DFT results

Crystal & Space group & System & Functional & Remark & Net spin moment of the cell [μB] & Largest spin moment on one atom [μB] \\
\hline
baddeleyite-type TaNO & - & point defect Lu$_\text{Ta}$, 25% Lu-doped & PBEsol & doubtful & 0.392 & 0.137 \\
RbCN4HO & P-1 & P substituting for C, 1 in 6 & WC & - & 1 & 0.124 \\
zinc silicon nitride & I-42d & point defect Li$_\text{Zn}$, substitution level 1/8 & LDA & - & 0.997 & 0.110 \\
YBiO$_{3}$ & R3c & point defect Br$_\text{O}$, 8.33% Br-doped & PBE0 & doubtful & 0.250 & 0.108 \\
B$_{4}$PAsSb$_{2}$ & I-42m & neutral point defect v$_\text{B}$, simulation box of 32 atoms & MS0 & doubtful: the moment doesn't fit the electron count, so bands are partly filled on this k-mesh & 0.725 & 0.068 \\
ordered Hf$_{0.6}$Zr$_{0.4}$S$_{1.2}$Se$_{0.8}$ & P3m1 & neutral point defect v$_\text{Hf}$ (next to 6 Se), simulation box of 45 atoms & rVV10 & doubtful: the moment doesn't fit the electron count, so bands are partly filled on this k-mesh & 1.72 & 0.212 \\
PbFCl-type BaFBr & - & point defect Se$_\text{Br}$, substitution level 1/8 & PBEsol+D3(BJ) & - & 1 & 0.342 \\
wurtzite MgSe & P63mc & Sb substituting for Se, 1 in 24 & r2SCAN & - & 1 & 0.349 \\
lithium hexahydridoplatinate(IV) & Fm-3m & point defect Cr$_\text{Pt}$, substitution level 1/8 & r2SCAN & doubtful: the moment doesn't fit the electron count, so bands are partly filled on this k-mesh & 2.994 & 1.879 \\
aluminum sulfide & I4$_{1}$md & neutral point defect v$_\text{Al}$, simulation box of 40 atoms & TASK & - & 1.003 & 0.324 \\
Mg$_{3}$CdZn$_{2}$S$_{6}$ & R3m & point defect P$_\text{S}$ (site 5 of 6), substitution level 1/18 & HSE06 & doubtful & 0.000 & 0.000 \\
BaIrPdO$_{6}$ & P312 & neutral point defect Ba$_\text{i}$, simulation box of 27 atoms & AM05 & doubtful: the moment doesn't fit the electron count, so bands are partly filled on this k-mesh & 5.776 & 0.911 \\